Simulation summary

[r2SCAN meta-GGA] Zr3N2S (P63/mmc), Br substituting for S, 1 in 6: substitution energy E_sub = 2.34 eV
[HSE06 hybrid DFT] Mn2AlO6, slab model of the (10-10) surface, around 8 Å in thickness, indices relative to the ordered structure's axes, outermost Mn exchanged for Fe: net spin moment = 0.67 μB/atom
[optB88-vdW] Y4Ir2Pd(10-11) (R-3m), 4.1 Å thick: electronic DOS in a window of about ±0.2 eV centered on the Fermi energy = 0.731 states/eV per atom
[vdW-DF3-opt1] AlAsO4 (Cmmm) (remark: without LO-TO splitting): highest-frequency Γ mode without LO–TO splitting = 816 cm-1
[DFT (PBEsol)] Fe8Al3 (R-3m): net spin moment = 1.44 μB/atom
[r²SCAN+rVV10] Co5Ni(10-10) (P-62m), 3.7 Å thick: theoretical energy gap = 0.00 eV
[HSE06 hybrid DFT] Mg2GeSe4(101) (I-42m), 10.5 Å thick: theoretical minimum direct energy gap = 3.025 eV [experiment: bulk Mg2GeSe4 (orthorhombic, Pnma): band gap = 2.02 eV (single crystal)]
[DFT (PBEsol)] Sn5Se6 (C2/m): electronic DOS in a window of about ±0.4 eV centered on the Fermi energy = 0.410 states/eV per atom
[HSE06 hybrid DFT] TaNiGe(001) (Pnma), 7.1 Å thick: electronic DOS in a window of about ±0.2 eV centered on the Fermi energy = 0.502 states/eV per atom
[HSE06 hybrid DFT] HfPdCuSi2 (I-4m2), (100) surface, 5.6 Å film: electron work function = 4.60 eV
[HISS] Rh2In9 (P21/c): electronic DOS in a window of about ±0.4 eV centered on the Fermi energy = 0.248 states/eV per atom
[DFT (PBEsol)] AgCd2GaSe4 (I-42m): theoretical energy gap = 0.32 eV [experiment: AgCd2GaSe4 (phase not stated): band gap = 1.74 eV (77 K, approximate value)]